Crystal  Space group  Theory  Result
K3InCl6  R-3, no. 148  GGA-PBEsol  elastic constant C44 6.15 GPa; Poisson's ratio (Hill average) 0.336; longitudinal speed of sound in a polycrystal 3.206 km/s; transverse speed of sound in a polycrystal 1.593 km/s; elastic Debye temperature 170.5 K
Ga2SbSe  R-3m  PET-OMat-S (machine-learned potential)  elastic constant C44 20.07 GPa; Poisson's ratio (Hill average) 0.364; longitudinal speed of sound in a polycrystal 3.470 km/s; transverse speed of sound in a polycrystal 1.603 km/s; elastic Debye temperature 189.3 K
LiCdIrH6  F-43m  GGA-PBEsol  elastic constant C44 31.28 GPa; Poisson's ratio (Hill average) 0.314; longitudinal speed of sound in a polycrystal 3.944 km/s; transverse speed of sound in a polycrystal 2.053 km/s; elastic Debye temperature 335.6 K
HfTiN2O  I4mm, no. 107  PET-OMAD-S (machine-learned potential)  elastic constant C44 19.62 GPa; Poisson's ratio (Hill average) 0.388; longitudinal speed of sound in a polycrystal 6.109 km/s; transverse speed of sound in a polycrystal 2.612 km/s; elastic Debye temperature 353.0 K
CuGa3Sb2Te2  P-4m2, no. 115  GGA-PBEsol  elastic constant C44 35.95 GPa; Poisson's ratio (Hill average) 0.279; longitudinal speed of sound in a polycrystal 3.942 km/s; transverse speed of sound in a polycrystal 2.181 km/s; elastic Debye temperature 239.1 K
CaPdBi2O6  R3, no. 146  SevenNet-l3i5 (machine-learned potential)  elastic constant C44 38.34 GPa; Poisson's ratio (Hill average) 0.356; longitudinal speed of sound in a polycrystal 4.244 km/s; transverse speed of sound in a polycrystal 2.006 km/s; elastic Debye temperature 274.2 K
Nb4ZnC2P  P-6m2, no. 187  MACE-MPA-0 (machine-learned potential)  elastic constant C44 119.4 GPa; Poisson's ratio (Hill average) 0.272; longitudinal speed of sound in a polycrystal 6.554 km/s; transverse speed of sound in a polycrystal 3.669 km/s; elastic Debye temperature 500.4 K
GeBi2S2Te2  R3m, no. 160  rVV10  elastic constant C44 23.92 GPa; Poisson's ratio (Hill average) 0.256
Co2IrZn  P4/mmm  SevenNet-0 (machine-learned potential)  elastic constant C44 72.06 GPa; Poisson's ratio (Hill average) 0.402; longitudinal speed of sound in a polycrystal 4.079 km/s; transverse speed of sound in a polycrystal 1.653 km/s; elastic Debye temperature 240.7 K
ZrPtPdMg  F-43m, no. 216  HSE  elastic constant C44 56.63 GPa; Poisson's ratio (Hill average) 0.377; longitudinal speed of sound in a polycrystal 4.429 km/s; transverse speed of sound in a polycrystal 1.967 km/s; elastic Debye temperature 255.9 K
NaIBr2  R-3m, no. 166  GGA-PBEsol  elastic constant C44 -0.24 GPa
Sc3MgIn2  P4/mmm, no. 123  PET-OMat-S (machine-learned potential)  elastic constant C44 60.85 GPa; Poisson's ratio (Hill average) 0.304
RhSi2  Fm-3m, no. 225  vdW-DF2  elastic constant C44 8.08 GPa; Drude plasma energy (mean over directions) 6.021 eV; resistivity times mean free path, ρλ (mean over directions) 11.09 10⁻¹⁶ Ω m²; Poisson's ratio (Hill average) 0.471; longitudinal speed of sound in a polycrystal 4.841 km/s; transverse speed of sound in a polycrystal 1.126 km/s
ScSbS  P4/nmm, no. 129  SevenNet-0 (machine-learned potential)  elastic constant C44 11.48 GPa; Poisson's ratio (Hill average) 0.349; longitudinal speed of sound in a polycrystal 4.276 km/s; transverse speed of sound in a polycrystal 2.061 km/s; elastic Debye temperature 242.3 K
LaAgNiZn  R3m, no. 160  PET-OMat-S (machine-learned potential)  elastic constant C44 20.97 GPa; Poisson's ratio (Hill average) 0.354; longitudinal speed of sound in a polycrystal 3.650 km/s; transverse speed of sound in a polycrystal 1.735 km/s; elastic Debye temperature 211.9 K
CsLuSeTe  R3m, no. 160  PET-MAD-S 1.6 (machine-learned potential)  elastic constant C44 19.61 GPa; Poisson's ratio (Hill average) 0.252; longitudinal speed of sound in a polycrystal 3.191 km/s; transverse speed of sound in a polycrystal 1.837 km/s; elastic Debye temperature 186.5 K
CuZr2N  R-3m, no. 166  PET-OMat-S (machine-learned potential)  elastic constant C44 75.79 GPa; Poisson's ratio (Hill average) 0.293; longitudinal speed of sound in a polycrystal 5.577 km/s; transverse speed of sound in a polycrystal 3.016 km/s; elastic Debye temperature 402.0 K
BaMgPd2Al2  P-3m1, no. 164  PET-MAD-S 1.6 (machine-learned potential)  elastic constant C44 19.36 GPa; Poisson's ratio (Hill average) 0.299; longitudinal speed of sound in a polycrystal 4.238 km/s; transverse speed of sound in a polycrystal 2.270 km/s; elastic Debye temperature 268.5 K
HfGe  Fm-3m, no. 225  r²SCAN  elastic constant C44 36.27 GPa; Poisson's ratio (Hill average) 0.292; longitudinal speed of sound in a polycrystal 4.412 km/s; transverse speed of sound in a polycrystal 2.393 km/s; elastic Debye temperature 294.0 K
Ga4PAsSb2  P-4m2  DFT-LDA  elastic constant C44 47.13 GPa; Poisson's ratio (Hill average) 0.255; Vickers hardness (empirical estimate) 5.752 GPa; longitudinal speed of sound in a polycrystal 4.638 km/s; transverse speed of sound in a polycrystal 2.660 km/s; elastic Debye temperature 304.0 K
IrZn2  P-62m, no. 189  PET-MAD-S 1.6 (machine-learned potential)  elastic constant C44 17.62 GPa; Poisson's ratio (Hill average) 0.407; longitudinal speed of sound in a polycrystal 3.892 km/s; transverse speed of sound in a polycrystal 1.544 km/s; elastic Debye temperature 214.2 K
Zr8Co2FeNi  P422, no. 89  PET-OMat-S (machine-learned potential)  elastic constant C44 21.46 GPa; Poisson's ratio (Hill average) 0.426; longitudinal speed of sound in a polycrystal 4.349 km/s; transverse speed of sound in a polycrystal 1.557 km/s; elastic Debye temperature 198.8 K
CuIn2  Fm-3m, no. 225  GGA-PBEsol  elastic constant C44 32.99 GPa; Poisson's ratio (Hill average) 0.303; longitudinal speed of sound in a polycrystal 3.786 km/s; transverse speed of sound in a polycrystal 2.014 km/s; elastic Debye temperature 245.0 K
Al3ScO6  R-3, no. 148  MACE-MPA-0 (machine-learned potential)  elastic constant C44 106.1 GPa; Poisson's ratio (Hill average) 0.322; longitudinal speed of sound in a polycrystal 8.818 km/s; transverse speed of sound in a polycrystal 4.515 km/s; elastic Debye temperature 701.0 K